According to r2SCAN, Ba3Rh4Ga4 (I-43m) has a density of states at the Fermi energy of 0.77 per eV per atom.

According to r2SCAN, intermetallic Ir2Zn3Sn2 (P6_3/mmc, No. 194) has a shortest Ir–Zn distance of 2.48 angstrom, a nearest-neighbour spacing d(Zn–Zn) of 2.54 angstrom and a shortest Ir–Sn distance of 2.72 angstrom.

According to r2SCAN+U, TlIn2PuI6 (R3) has an electric field gradient (EFG) Vzz at thallium nuclei of 2.70 ×10²¹ V/m² and an asymmetry parameter of the electric field gradient at Tl of 0.25.

According to r2SCAN, SrPdZn11 (C2/m) has an electric field gradient (EFG) Vzz at strontium nuclei of -2.96 ×10²¹ V/m², an asymmetry parameter of the electric field gradient at Sr of 0.85, a magnitude of e²qQ/h at the Sr site of 21.8 MHz and a highest nuclear quadrupole resonance frequency of strontium of 3.41 MHz.

At the r2SCAN level, intermetallic Y4Pt5Cu (C2/m, No. 12) shows a density of states at the Fermi energy including spin-orbit interaction of 0.43 per eV per atom and a SOC-corrected cohesive energy of 5.73 eV/atom.

According to r2SCAN with spin–orbit coupling, ThPaN3 (Pnma) has a spin-orbit-induced spin splitting in the valence band of 0.00 meV, a VB spin-splitting coefficient α of 0.00 eV Å, a conduction-band spin splitting of 0.00 meV and a spin-splitting coefficient α for conduction electrons of 0.00 eV Å.

At the r2SCAN+rVV10 level, Sb3Te2 (R-3m) shows a nearest-neighbour spacing d(Sb–Sb) of 2.91 angstrom and a shortest Sb–Te distance of 3.06 angstrom.

According to r2SCAN, Li4RaN2 (I41/amd) has an average electron effective mass of 0.27 m_e.

At the r2SCAN+rVV10 level, the silver gold chloride AgAuCl6 (C2/m, No. 12) shows an effective mass of holes at 4° to the c-axis of 0.63 m_e, a hole effective mass along [010] of 9.6 m_e and a hole mass 4° off the bc-plane normal of 20 m_e.

At the r2SCAN level, NaBa3RuIrO9 (P6_3mc, No. 186) shows an E_hull of 0.0 meV per atom, an atomisation energy per atom of 5.14 eV/atom, a calculated density of 6.67 g/cm^3 and a formation enthalpy with spin-orbit coupling of -2.068 eV/atom.

At the r2SCAN+rVV10 level, C7H4Cu2N6 (P2_12_12_1, No. 19) shows an average QTAIM atomic volume of Cu of 15.5 Å³, an average QTAIM atomic volume of C of 9.8 Å³, an average QTAIM atomic volume of N of 13.0 Å³ and an average QTAIM atomic volume of H of 5.9 Å³.

At the HSE06 level, the strontium tantalum sulfide SrTa4S8 (P-1, No. 2) shows a calculated bandgap of 0.00 eV.

According to r2SCAN, the 193Ir Mössbauer spectrum of K4IrO4 (C2/m) has an isomer shift (IS) at the Ir site relative to Ir metal of 1.90 mm/s.

According to r2SCAN, YZrRu (P-62m) has a CIELAB lightness L* of 79, a CIE a* of 0.00, a b* of 1 and a colour coordinate C* (CIELAB) of 1.

According to r2SCAN, Zr4N3 (C2/m) has an optical reflectivity R at 450 nm of 59 %, an optical reflectivity R at 550 nm of 60 %, an optical reflectivity R at 633 nm of 58 % and an optical reflectivity R at 650 nm of 57 %.

At the r2SCAN level, intermetallic LaMg9Zn3 (C2/m, No. 12) shows a La 5d PDOS at EF (states/eV/La atom) of 0.99, a La 4f PDOS at EF (states/eV/La atom) of 0.092 and a Zn 3d PDOS at EF (states/eV/Zn atom) of 0.004.

According to r2SCAN, intermetallic SrPt2Sn2 (P4/nmm, No. 129) has a ħω_p (intraband, unscreened) of 4.78 eV, a minimum unscreened plasma energy over polarizations of 3.04 eV, a lowest plasmon frequency of 12.12 eV, a quasi-static Q_LSPR (−ε1/ε2) at 633 nm of 0.70, a percentage of solar radiation absorbed by an opaque slab of 35 % and a T_lum (film thickness 10 nm) of 36 %.

According to r2SCAN, the chromium iron boride Cr2FeB2 (Immm, No. 71) has an electric field gradient (EFG) Vzz at boron nuclei of 0.26 ×10²¹ V/m², an asymmetry parameter of the electric field gradient at B of 0.10, a magnitude of e²qQ/h at the B site of 0.253 MHz and a highest nuclear quadrupole resonance frequency of boron of 0.127 MHz.

At the r2SCAN level, intermetallic LaGa5 (I4/mmm, No. 139) shows a per-atom electron population of the occupied Ga(4p) states of 2.0 and an occupied Ga 4p band center relative to the Fermi level of -3.71 eV.

At the r2SCAN level, RuOF (P4_2/m, No. 84) shows an average QTAIM atomic volume of Ru of 12.3 Å³, an average QTAIM atomic volume of O of 10.6 Å³ and an average QTAIM atomic volume of F of 11.6 Å³.

At the r2SCAN level, intermetallic TaV5Ir2 (P-4m2, No. 115) shows a bulk modulus of 254 GPa.

At the r2SCAN+U+rVV10 level, the manganese technetium chloride MnTcCl6 (C2, No. 5) shows a hole effective mass along [010] of 11 m_e and an effective hole mass parallel to a of 12 m_e.

At the r2SCAN+rVV10 level, Rb4H2ClF (P2/m) shows a shortest Rb–H distance of 2.90 angstrom, a shortest Rb–F distance of 2.91 angstrom and a shortest Rb–Cl distance of 3.14 angstrom.

According to r2SCAN, intermetallic Sr5CaAg2 (Immm, No. 71) has a density of states at the Fermi energy of 0.76 per eV per atom.